First-principles data

Ba4CoFeN4 [P2_1/m, #11]
functional: r²SCAN
net magnetization: 0.00 μB/atom

Cu2CoO2 [Cccm, #66]
functional: r2SCAN+U
ρ: 4.39 g/cm^3
energy above the lowest-energy combination of other phases: 135 meV/atom

barium nitride (Ba3N2) [C2/m, #12]
functional: r²SCAN
ρ: 4.56 g/cm^3
cohesive energy Ec: 3.73 eV per atom
DOS at the Fermi level: 0.478 per eV per atom
expt.: Ba3N2 (phase not stated): density = 4.783 g/cm³ (298 K)

Li4InO2 [P-3m1, #164]
functional: r²SCAN
ρ: 3.61 g/cm^3
energy above the lowest-energy combination of other phases: 66 meV/atom
cohesive energy Ec: 3.69 eV per atom
DOS at the Fermi level: 0.08 per eV per atom